Simulation summary

## clean Mo(110) surface, Mo(CO)6 adsorbed on a full inhibitor layer of benzenethiol (bound by PhSH → C6H5* + S* + ½ H2; 2.0 per nm²), less one molecule per cell,, 1.54 nm² cell
transition-state theory on optB88-vdW//r²SCAN+rVV10 results
remark: not checked against measurements; the adsorbed molecule has taken so much charge that it has all but reacted; with estimated vibrations
Arrhenius activation energy of molecular desorption (250 °C): 4.38 eV
log10 of the rate constant of molecular desorption in s⁻¹ (150 °C): -31.6
log10 of the rate constant of molecular desorption in s⁻¹ (250 °C): -21.6
log10 of the rate constant of molecular desorption in s⁻¹ (350 °C): -14.9

## amorphous Si3N4 surface with 4.3 NH2 nm⁻² and 4.3 NH nm⁻², (cyclopentadienyl)tris(dimethylamido)hafnium adsorbed on a full inhibitor layer of butylamine (bound by BuNH2 → C4H11N*; 1.7 per nm²), less one molecule per cell,, 1.16 nm² cell
transition-state theory on optB88-vdW//r²SCAN+rVV10 results
remark: not checked against measurements; one patch of a glass that a learned potential made; the slab has a lower form; with estimated vibrations
Arrhenius activation energy of molecular desorption (250 °C): 1.34 eV
log10 of the rate constant of molecular desorption in s⁻¹ (150 °C): 3.1
log10 of the rate constant of molecular desorption in s⁻¹ (250 °C): 6.2
log10 of the rate constant of molecular desorption in s⁻¹ (350 °C): 8.2